DFT results

kalsilite (KAlSiO4) [P63], substitutional N on the O site (2-fold site), 12.5% N-doped | r²SCAN | total spin magnetic moment of the cell: 0.999 μB
monoclinic Hg2Zn3S2Te3 [Cm], substitutional Cu on the Zn site (site 1 of 3), site fraction 1/9 | PBEsol (remark: doubtful: the moment doesn't fit the electron count, so bands are partly filled on this k-mesh) | total spin magnetic moment of the cell: 0.742 μB | largest atomic spin magnetic moment: 0.074 μB
rhombohedral Mg2SnSiO6 [R3], substitutional Au on the Mg site (site 1 of 2), site fraction 1/8 | PBEsol | total spin magnetic moment of the cell: 0.999 μB | largest atomic spin magnetic moment: 0.497 μB
orthorhombic Sb2Se3 [Pnma], neutral Se on the Sb site (6-fold site), calculated in a cell of 40 atoms | PBE+D3(BJ) (remark: doubtful) | total spin magnetic moment of the cell: 0.428 μB | largest atomic spin magnetic moment: 0.095 μB
tetragonal LiBeP [P4/nmm], neutral vacancy on the P sublattice, calculated in a cell of 48 atoms | vdW-DF (remark: doubtful) | total spin magnetic moment of the cell: 0.001 μB | largest atomic spin magnetic moment: 0.000 μB
trigonal Ga4Se3S [P3m1], substitutional I on the Se site (site 2 of 3), site fraction 1/12 | PBE+D3(BJ) (remark: doubtful) | total spin magnetic moment of the cell: 0.111 μB | largest atomic spin magnetic moment: 0.005 μB
orthorhombic Mg3ZnO4 [Cmmm], substitutional Sb on the Mg site (site 1 of 2), -1% (001) biaxial strain ({110} of the parent cubic lattice), 8.33% Sb-doped | PBEsol (remark: doubtful) | total spin magnetic moment of the cell: 0.479 μB | largest atomic spin magnetic moment: 0.089 μB
alpha-MoCl3, substitutional S on the Cl site (site 1 of 2), site fraction 1/24 | LDA | total spin magnetic moment of the cell: 1 μB | largest atomic spin magnetic moment: 1.151 μB
BiSb3O4Br4, Sn substituting for Sb (site 2 of 2) in a sheet, 1 in 6 | PBEsol | total spin magnetic moment of the cell: 1 μB | largest atomic spin magnetic moment: 0.154 μB
triclinic MgZn3Cl8 [P1], substitutional S on the Cl site (site 4 of 8), site fraction 1/16 | PBEsol | total spin magnetic moment of the cell: 0.999 μB | largest atomic spin magnetic moment: 0.507 μB
cubic Al4As3P [P-43m], neutral H interstitial, calculated in a cell of 32 atoms | PBE (remark: doubtful: the moment doesn't fit the electron count, so bands are partly filled on this k-mesh) | total spin magnetic moment of the cell: 0.799 μB | largest atomic spin magnetic moment: 0.121 μB
YScGaN3 [P3m1], C substituting for N (next to 3 Ga and 3 Y), under -3% of biaxial strain in the (0001) plane, 1 in 12 | PBEsol (remark: doubtful: the moment doesn't fit the electron count, so bands are partly filled on this k-mesh) | total spin magnetic moment of the cell: 0.790 μB | largest atomic spin magnetic moment: 0.172 μB
scheelite SrWO4 [I41/a], P substituting for O, 1 in 16 | vdW-DF-C09 | total spin magnetic moment of the cell: 1 μB | largest atomic spin magnetic moment: 0.633 μB
BaNa2S2 [P-3m1], P substituting for S, 1 in 12 | r²SCAN | total spin magnetic moment of the cell: 1 μB | largest atomic spin magnetic moment: 0.328 μB
β-Ga2O3 [C2/m], N substituting for O (site 3 of 3), 16.7% N | PBEsol | total spin magnetic moment of the cell: 1 μB | largest atomic spin magnetic moment: 0.555 μB
tetragonal Mg3As2 [P42/nmc], neutral vacancy on the As sublattice (site 1 of 3), calculated in a cell of 40 atoms | rSCAN | total spin magnetic moment of the cell: 1 μB | largest atomic spin magnetic moment: 0.037 μB